We ran PBE on Zr6CN5 (space group #12) (ε_biax = +1% in the (010) plane) and found that its maximum first-shell bond length around carbon is 2.313 Å and its out-of-plane strain ε⊥ for the (010) orientation is -0.385 %.

When GeSiC (space group #44) (ε_biax = +2% in the (001) plane) is calculated with PBEsol, the maximum first-shell bond length around carbon is 2.058 Å and the out-of-plane strain ε⊥ for the (001) orientation is -1.613 %.

When HfZr4C2N3 (space group #8) (ε_biax = -1.6% in the (001) plane) is calculated with PBE, the maximum first-shell bond length around carbon is 2.330 Å and the out-of-plane strain ε⊥ for the (001) orientation is 0.867 %.

When GeSiCSn (space group #25) is calculated with PBEsol, the maximum first-shell bond length around carbon is 1.901 Å.

When Si8C3Ge5 (space group Cm) (+1.2% biaxial strain in the (001) plane) is calculated with PBEsol, the maximum first-shell bond length around carbon is 2.131 Å and the out-of-plane strain ε⊥ for the (001) orientation is -2.825 %.

When Hf4CN2 (space group #67) (ε_biax = +1.6% in the (001) plane) is calculated with PBEsol, the maximum first-shell bond length around carbon is 2.310 Å and the out-of-plane strain ε⊥ for the (001) orientation is -1.320 %.

When W4MoC5 (space group #8) (at 20 gigapascals) is calculated with r2SCAN, the maximum first-shell bond length around carbon is 2.172 Å and the volumetric change is -4.513 %.

When Hf3ZrCN3 (space group Pm) (+0.8% uniaxial strain along [100]) is calculated with PBEsol, the maximum first-shell bond length around carbon is 2.275 Å and the mean strain normal to the load axis is -0.145 %.